Ca2CuP3Zn2 (P63/mmc, #194)
functional: DFT-r2SCAN
rms displacement at 298 K (Ca, c): 0.089 Å
rms displacement at 298 K (Ca, perpendicular to c): 0.088 Å
rms displacement at 298 K (Cu, c): 0.101 Å
rms displacement at 298 K (Cu, perpendicular to c): 0.081 Å
rms displacement at 298 K (Zn, c): 0.102 Å
rms displacement at 298 K (Zn, perpendicular to c): 0.092 Å

α-manganese(II) orthogermanate
functional: r²SCAN+U
rms displacement at 298 K (Mn, a): 0.092 Å
rms displacement at 298 K (Mn, b): 0.085 Å
rms displacement at 298 K (Mn, c): 0.081 Å
rms displacement at 298 K (Ge, a): 0.076 Å
rms displacement at 298 K (Ge, b): 0.076 Å
rms displacement at 298 K (Ge, c): 0.060 Å

SrZnOS (strontium zinc oxysulfide) (P63mc, #186)
functional: DFT-r2SCAN
rms displacement at 298 K (Sr, c): 0.115 Å
rms displacement at 298 K (Sr, perpendicular to c): 0.086 Å
rms displacement at 298 K (Zn, c): 0.091 Å
rms displacement at 298 K (Zn, perpendicular to c): 0.109 Å
rms displacement at 298 K (O, c): 0.092 Å
rms displacement at 298 K (O, perpendicular to c): 0.099 Å

Nb2O3 (R-3)
functional: DFT-r2SCAN
rms displacement at 298 K (Nb, c): 0.053 Å
rms displacement at 298 K (Nb, perpendicular to c): 0.054 Å
rms displacement at 298 K (O, c): 0.074 Å
rms displacement at 298 K (O, perpendicular to c): 0.073 Å

BaCu2Se2 (I4/mmm, #139)
functional: DFT-r2SCAN
rms displacement at 298 K (Ba, c): 0.153 Å
rms displacement at 298 K (Ba, perpendicular to c): 0.108 Å
rms displacement at 298 K (Cu, c): 0.140 Å
rms displacement at 298 K (Cu, perpendicular to c): 0.170 Å
rms displacement at 298 K (Se, c): 0.114 Å
rms displacement at 298 K (Se, perpendicular to c): 0.110 Å

Ge3PtSr (I4mm, #107)
functional: DFT-r2SCAN
rms displacement at 298 K (Sr, c): 0.093 Å
rms displacement at 298 K (Sr, perpendicular to c): 0.097 Å
rms displacement at 298 K (Pt, c): 0.077 Å
rms displacement at 298 K (Pt, perpendicular to c): 0.079 Å
rms displacement at 298 K (Ge, c): 0.084 Å
rms displacement at 298 K (Ge, perpendicular to c): 0.092 Å

AgCd2InS4 (Cm)
functional: r²SCAN+rVV10
rms displacement at 298 K (Ag, a): 0.215 Å
rms displacement at 298 K (Ag, b): 0.213 Å
rms displacement at 298 K (Ag, c): 0.216 Å
rms displacement at 298 K (Cd, a): 0.162 Å
rms displacement at 298 K (Cd, b): 0.146 Å
rms displacement at 298 K (Cd, c): 0.158 Å

LaMoO6Sr2 (P21/c, #14)
functional: r²SCAN+U
rms displacement at 298 K (Mo, a): 0.063 Å
rms displacement at 298 K (Mo, b): 0.060 Å
rms displacement at 298 K (Mo, c): 0.066 Å
rms displacement at 298 K (O, a): 0.099 Å
rms displacement at 298 K (O, b): 0.101 Å
rms displacement at 298 K (O, c): 0.106 Å